{"compound": "gas-phase DEA reaction TiCl(OH)3 + e⁻ → Ti(OH)3⁻ + Cl", "method": "B2GP-PLYP-D3(BJ)//ωB97X-D3(BJ)", "remark": "not checked against measurements", "thermochemical threshold energy at 0 K [eV]": 4.07}
{"compound": "gas-phase DEA reaction C2F + e⁻ → CF⁻ + C", "system": "parent molecule: fluoroethynyl radical", "method": "B2GP-PLYP-D3(BJ)//ωB97X-D3(BJ)", "remark": "not checked against measurements", "thermochemical threshold energy at 0 K [eV]": 4.68}
{"compound": "gas-phase Co(CO)2⁺ production via e⁻ + Co(CO)3 → Co(CO)2⁺ + CO + 2e⁻", "method": "ωB97M-V//ωB97X-D3(BJ)", "remark": "not checked against measurements; unsure, as CCSD(T) disagrees", "thermochemical threshold energy at 0 K [eV]": 7.79}
{"compound": "gas-phase ion-pair formation e⁻ + CuCl(CNMe) → CuCl⁻ + CNMe⁺ + e⁻", "system": "CNMe: methyl isocyanide", "method": "PBE0-D3(BJ)//ωB97X-D3(BJ)", "remark": "not checked against measurements", "thermochemical threshold energy at 0 K [eV]": 12.10}
{"compound": "the gas-phase dissociative ionization e⁻ + Ir(NH2)3 → Ir(NH2)2 + NH2⁺ + 2 e⁻", "method": "CCSD(T)//ωB97X-D3(BJ)", "remark": "not checked against measurements; includes a large, rough spin-orbit shift", "thermochemical threshold energy at 0 K [eV]": 14.48}
{"compound": "CoFCl⁺ formation from gas-phase CoFCl2 (e⁻ + CoFCl2 → CoFCl⁺ + Cl + 2e⁻)", "method": "B2GP-PLYP-D3(BJ)//ωB97X-D3(BJ)", "remark": "not checked against measurements", "thermochemical threshold energy at 0 K [eV]": 12.61}
{"compound": "ZrF3⁺ formation from gas-phase ZrHF3 (e⁻ + ZrHF3 → ZrF3⁺ + H + 2e⁻)", "method": "B2GP-PLYP-D3(BJ)//ωB97X-D3(BJ)", "remark": "not checked against measurements", "thermochemical threshold energy at 0 K [eV]": 11.00}
{"compound": "electron ionization of gaseous AlH2(OH2) with neutral loss of AlH2 to leave H2O⁺ and 2 free electrons", "method": "ωB97M-V//ωB97X-D3(BJ)", "remark": "not checked against measurements", "thermochemical threshold energy at 0 K [eV]": 13.07}
{"compound": "gas-phase dissociative ionization e⁻ + Ge(OH)(dmamp) → Ge(OH) + dmamp⁺ (rearranged) + 2 e⁻", "system": "dmamp: 1-dimethylamino-2-methyl-2-propoxo", "method": "PBE0-D3(BJ)//ωB97X-D3(BJ)", "remark": "not checked against measurements", "thermochemical threshold energy at 0 K [eV]": 9.12}
{"compound": "gas-phase ion-pair formation e⁻ + Hf(MeCp)2Me(OMe) → Hf(MeCp)Me(OMe)⁺ + MeCp⁻ + e⁻", "method": "r²SCAN-D4//ωB97X-D3(BJ)", "remark": "not checked against measurements", "thermochemical threshold energy at 0 K [eV]": 8.09}
{"compound": "gas-phase dissociative ionization e⁻ + CoCl2(SMe2) → CoCl2 + Me2S⁺ + 2 e⁻", "method": "B2GP-PLYP-D3(BJ)//ωB97X-D3(BJ)", "remark": "not checked against measurements", "thermochemical threshold energy at 0 K [eV]": 9.54}
{"compound": "gas-phase DEA reaction AlOCl + e⁻ → AlCl⁻ + O", "method": "r²SCAN-D4//ωB97X-D3(BJ)", "remark": "not checked against measurements", "thermochemical threshold energy at 0 K [eV]": 4.23}
{"compound": "gas-phase ion-pair formation e⁻ + NEt2 → NEt⁺ (rearranged) + C2H5⁻ + e⁻", "system": "parent molecule: diethylaminyl radical", "method": "B2GP-PLYP-D3(BJ)//ωB97X-D3(BJ)", "remark": "not checked against measurements", "thermochemical threshold energy at 0 K [eV]": 10.28}
{"compound": "the gas-phase dissociative ionization e⁻ + CoOI → CoI + O⁺ + 2 e⁻", "method": "PBE0-D3(BJ)//ωB97X-D3(BJ)", "remark": "not checked against measurements", "thermochemical threshold energy at 0 K [eV]": 17.88}
{"compound": "gas-phase dissociative ionization e⁻ + Pd(hfac)2 → Pd(hfac) + hfac⁺ (rearranged) + 2 e⁻", "system": "hfac: hexafluoroacetylacetonato", "method": "B2GP-PLYP-D3(BJ)//ωB97X-D3(BJ)", "remark": "not checked against measurements", "thermochemical threshold energy at 0 K [eV]": 13.64}
{"compound": "the gas-phase dissociative ionization e⁻ + TaH2F → TaH2 + F⁺ + 2 e⁻", "method": "PBE0-D3(BJ)//ωB97X-D3(BJ)", "remark": "not checked against measurements; a ground state's spin is unsure", "thermochemical threshold energy at 0 K [eV]": 24.16}
{"compound": "reaction C2F5COF(g) + e⁻ → CF3CF2CO(g) + F⁻(g)", "system": "parent molecule: pentafluoropropionyl fluoride", "method": "r²SCAN-D4//ωB97X-D3(BJ)", "remark": "not checked against measurements", "thermochemical threshold energy at 0 K [eV]": 1.73}
{"compound": "free-electron capture by gas-phase N2F4 with loss of neutral NF2 to form NF2⁻", "system": "parent molecule: tetrafluorohydrazine", "method": "PBE0-D3(BJ)//ωB97X-D3(BJ)", "remark": "not checked against measurements", "thermochemical threshold energy at 0 K [eV]": -0.21}
{"compound": "the gas-phase dissociative electron attachment e⁻ + SiMe3(NHMe) → SiMe3⁻ + NHMe", "method": "ωB97M-V//ωB97X-D3(BJ)", "remark": "not checked against measurements", "thermochemical threshold energy at 0 K [eV]": 3.49}
{"compound": "gas-phase ion-pair formation e⁻ + GaCp → Ga⁺ + Cp⁻ + e⁻", "method": "ωB97M-V//ωB97X-D3(BJ)", "remark": "not checked against measurements", "thermochemical threshold energy at 0 K [eV]": 7.74}
{"compound": "reaction AsOCl3(g) + e⁻ → AsCl3(g) + O⁻(g)", "method": "PBE0-D3(BJ)//ωB97X-D3(BJ)", "remark": "not checked against measurements", "thermochemical threshold energy at 0 K [eV]": 1.51}
{"compound": "the gas-phase dissociative ionization e⁻ + ZrClI → ZrCl + I⁺ + 2 e⁻", "method": "PBE0-D3(BJ)//ωB97X-D3(BJ)", "remark": "not checked against measurements; includes a large, rough spin-orbit shift; a ground state's spin is unsure", "thermochemical threshold energy at 0 K [eV]": 14.21}
{"compound": "gas-phase dissociative electron attachment e⁻ + SnMeEt → SnEt + CH3⁻", "method": "CCSD(T)//ωB97X-D3(BJ)", "remark": "not checked against measurements", "thermochemical threshold energy at 0 K [eV]": 2.32}
{"compound": "electron-attachment-induced NH3 loss from gas-phase HfCl3(NH3) giving HfCl3⁻", "method": "B2GP-PLYP-D3(BJ)//ωB97X-D3(BJ)", "remark": "not checked against measurements", "thermochemical threshold energy at 0 K [eV]": -0.31}